| formula | space group | system | method | remark | result |
|---|---|---|---|---|---|
| α-cristobalite SiO2 | P41212 | Au substituting for Si, 6.25% Au | GGA-PBEsol | - | net spin moment of the cell 1 μB; largest spin moment on one atom 0.254 μB |
| (100)-oriented In₃P₂As surface | C2 | 12.6 Å thick film | PBEsol+D3 | - | computed band gap 0.91 eV |
| Rb₃LaCl₆ | R3̄ | barium atom occupying a lanthanum lattice site (Ba_La), 1/4 substitution | HSE06 | doubtful: it includes the strain energy of another functional's geometry | substitution energy 4.50 eV |
| stannite-type Cu₂CdSnSe₄ | - | beryllium atom occupying a copper lattice site (Be_Cu), 1/10 substitution | r²SCAN | - | substitution energy -0.16 eV |
| (101̄0)-oriented InGa₃Al₂N₆ surface | P31m | 14.5 Å thick film | r²SCAN | - | ionization potential 6.13 eV |
| (112̄0)-oriented CrB₂ surface | R3̄m | 7.2 Å thick film | r²SCAN | - | density of states within about 0.2 eV of the Fermi level 0.324 states/eV per atom; spin polarisation near the Fermi level 31.78 %; largest spin moment on one atom 1.835 μB |
| Ta₂WAu | Ama2 | - | EAM (force field) | - | shear modulus (Hill average) 71.94 GPa; Young's modulus (Hill average) 194.8 GPa; highest zone-centre vibration of the computed cell 221.8 cm⁻¹; energy of mixing from W3Au and Ta3Au in the Pm-3n structure -7.918 meV/atom; Poisson's ratio (Hill average) 0.354; longitudinal speed of sound in a polycrystal 4.329 km/s |
| MoAl4 | Cm | Ag substituting for Mo (11-fold site), 1 in 6 | GGA-PBEsol | - | substitution energy 1.24 eV |
| Au₄AgZn₂Al | R3̄m | neutral vacant gold site (Va_Au) (8-fold site), 32-site supercell, all Δμ = 0 relative to the elemental phases | HSE06 | doubtful: it includes the strain energy of another functional's geometry | defect formation energy 0.62 eV |
| Ni₂SnS₄ | Fd3̄m | - | PET-OMat-S (machine-learned potential) | - | energy of formation -0.28 eV per atom |
| Ti2C | I41/amd | B substituting for C, 1 in 8 | HSE12s | - | density of states within about 0.4 eV of the Fermi level 0.408 states/eV per atom |
| InGaAl₂N₄ | I4̄2m | neutral gallium on the aluminum site (Ga_Al), 32-site supercell, all Δμ = 0 relative to the elemental phases | GGA-PBEsol | - | defect formation energy 1.74 eV |